With r²SCAN+rVV10, we obtain for the etch step *Ni + *OH + HBr(g) → *Ni-Br + H2O(g) (HBr turning OH into H2O; once the site has reacted with 1 HBr) on clean (100) surface of NiO (1.38 nm² slab cell) (remark: not checked against measurements; includes a rearrangement after desorption; no Hubbard U) an E_des(product) of -0.09 eV.
With HSE06-D3(BJ)//r²SCAN+rVV10, we obtain for the etch step (*Si)SiI3 + I(g) → *Si• + SiI4(g) (I• breaking the last Si-Si back bond; once the site has reacted with 2 HI) on Si(100)-(2×1), with one H on each dimer atom (1.18 nm² cell) (remark: not checked against measurements; other bonds change too; without the halogen atom's spin-orbit coupling) an initial-state adsorption energy E_ads (negative values indicate binding) of -0.63 eV and an energy of reaction between the separated reactants and the separated products of -0.52 eV.